Simulation summary

With PBEsol+SOC, we obtain for Co₂P₂Ti [P3̄m1] a density of electronic states g(E) within roughly 0.2 eV on either side of the Fermi level of 0.770 states/eV per atom. Calculations on AuSi₂SrZn [I4̄m2] with rev-vdW-DF2 yield a density of electronic states g(E) within roughly 0.2 eV on either side of the Fermi level of 0.228 states/eV per atom. With DFT (r2SCAN), we obtain for a film with its surfaces parallel to the (112̄0) planes of NiSn (ca. 14 Å thick, outermost tin exchanged for germanium) a density of electronic states g(E) within roughly 0.2 eV on either side of the Fermi level of 0.551 states/eV per atom. With vdW-DF2, we obtain for the (11-20) surface of HfPd4Al3 [R-3m] (11.0 Å film) a density of electronic states g(E) within roughly 0.2 eV on either side of the Fermi level of 0.486 states/eV per atom. Calculations on the (10-11) surface of Ni2CuSn4 [R-3m] (10.7 Å film) with DFT (PBEsol) yield a density of electronic states g(E) within roughly 0.2 eV on either side of the Fermi level of 0.399 states/eV per atom. With r2SCAN+rVV10, we obtain for the (100) facet of MoW₄ [I4/m] (t_film = 3.5 Å) a density of electronic states g(E) within roughly 0.2 eV on either side of the Fermi level of 0.793 states/eV per atom. With DFT (r2SCAN), we obtain for the (001) facet of Al₅MoRu₆ [Immm] (t_film = 12.7 Å) a density of electronic states g(E) within roughly 0.2 eV on either side of the Fermi level of 0.592 states/eV per atom. Calculations on a film with its surfaces parallel to the (101) planes of Cu₄Ni₂Y (around 8 Å in thickness, indices relative to the ordered structure's axes, outermost Cu exchanged for Pd) with hybrid DFT (HSE06) (remark: doubtful) yield a density of electronic states g(E) within roughly 0.2 eV on either side of the Fermi level of 0.412 states/eV per atom. With hybrid DFT (HSE06), we obtain for the (010) facet of CuRh₃Zn₂ [Cmmm] (t_film = 18.9 Å) a density of electronic states g(E) within roughly 0.2 eV on either side of the Fermi level of 0.492 states/eV per atom. Calculations on a film with its surfaces parallel to the (110) planes of Al₅Ni (thickness ≈ 8 Å) with PBEsol+SOC yield a density of electronic states g(E) within roughly 0.2 eV on either side of the Fermi level of 0.452 states/eV per atom. Calculations on a film with its surfaces parallel to the (101̄1) planes of Nb₆Ni₇ (thickness ≈ 8 Å) with BEEF-vdW yield a density of electronic states g(E) within roughly 0.2 eV on either side of the Fermi level of 1.173 states/eV per atom. Calculations on the (100) facet of Mg₃Zn₂ [Immm] (t_film = 4.4 Å) with MS0 (remark: doubtful) yield a density of electronic states g(E) within roughly 0.2 eV on either side of the Fermi level of 0.398 states/eV per atom. Calculations on a film with its surfaces parallel to the (001) planes of InRh₂Ta₂ (thickness: approx. 8 Å, indexing: ordered cell) with DFT (PBEsol) yield a density of electronic states g(E) within roughly 0.2 eV on either side of the Fermi level of 1.129 states/eV per atom. With hybrid DFT (HSE06), we obtain for the (110) facet of Al₄Ni₅Zr [P4/mmm] (t_film = 4.1 Å) (remark: doubtful) a density of electronic states g(E) within roughly 0.2 eV on either side of the Fermi level of 0.454 states/eV per atom. With HSE06+D3(BJ), we obtain for an ultrathin sheet of HfS₃SeTa [Pm] (N = 3 layers) a density of electronic states g(E) within roughly 0.2 eV on either side of the Fermi level of 0.311 states/eV per atom. With HSE03, we obtain for the (110) facet of BiNbZr₂ [P4/mmm] (t_film = 15.5 Å) a density of electronic states g(E) within roughly 0.2 eV on either side of the Fermi level of 0.630 states/eV per atom. With r2SCAN+D3(BJ), we obtain for the (010) surface of Ag2Te3 [Immm] (8.7 Å film) a density of electronic states g(E) within roughly 0.2 eV on either side of the Fermi level of 0.279 states/eV per atom. With DFT (PBEsol), we obtain for the (100) facet of Cl₂CuFRb [I4/mcm] (t_film = 7.3 Å) (remark: doubtful: the k-mesh, or the interpolation on it, may be too coarse) a density of electronic states g(E) within roughly 0.2 eV on either side of the Fermi level of 0.198 states/eV per atom. With DFT (PBEsol), we obtain for the (110) facet of BGaMn [Cmmm] (t_film = 11.1 Å) a density of electronic states g(E) within roughly 0.2 eV on either side of the Fermi level of 0.375 states/eV per atom, a degree of spin polarisation around EF of 21.13 % and a highest spin moment of any atom of 2.311 μB. Calculations on the (311) facet of gold [Im3̄m] (t_film = 6.4 Å) with r2SCAN+SOC yield a density of electronic states g(E) within roughly 0.2 eV on either side of the Fermi level of 0.312 states/eV per atom. With DFT (r2SCAN), we obtain for the (001) facet of Sb₄Sc₅Se [Immm] (t_film = 10.1 Å) a density of electronic states g(E) within roughly 0.2 eV on either side of the Fermi level of 0.353 states/eV per atom. With r2SCAN+rVV10, we obtain for the (100) facet of Al₂Ni₂Y [I4/mmm] (t_film = 7.9 Å) (remark: doubtful) a density of electronic states g(E) within roughly 0.2 eV on either side of the Fermi level of 0.628 states/eV per atom. With MS-B86bl, we obtain for the (100) facet of Au₄Ti [I4/m] (t_film = 6.5 Å) a density of electronic states g(E) within roughly 0.2 eV on either side of the Fermi level of 0.673 states/eV per atom. Calculations on the (101) facet of RuV₈ [I4/mmm] (t_film = 11.2 Å) with r2SCAN+SOC yield a density of electronic states g(E) within roughly 0.2 eV on either side of the Fermi level of 1.183 states/eV per atom.